Computed values

formula, case, method, remark, average interatomic distance in the bonds that stretch [Å], Cartesian harmonic force constant k coupling the two atoms along their bond [eV/Å²], contribution of the assigned motion to the band [%]
clean Si(111)-2×2 with adatoms, "band of the Si-Si stretch of SiH2 bonded to Cl and Si (mixed with the motion of the slab's own bonds; one mode per cell) at the reacting site after the step SiH2Cl2(g) → SiH2Cl* + Cl* (at an adatom and the nearest rest atom (bare Si and bare Si)), 1.5 nm² cell", r²SCAN+rVV10, the product may have lower forms, 2.346, 8.9, 62
"SiO2(101) (α-cristobalite, 4.9 single silanols/nm²)", "band of the Si-O stretch of OH bonded to Si (mixed with the motion of the slab's own bonds; bend of OH bonded to Si; 3 modes per cell) at the reacting site after the step Hf-O-H* + HfCl4 → Hf-O-HfCl3* + HCl (earlier: HfCl4 binds at O-H and loses Cl as HCl, then H2O replaces the grafted group's Cl with OH, releasing HCl (three times)), 1.6 nm² cell", r²SCAN+rVV10, the product may have lower forms, 1.619, 28.1, 44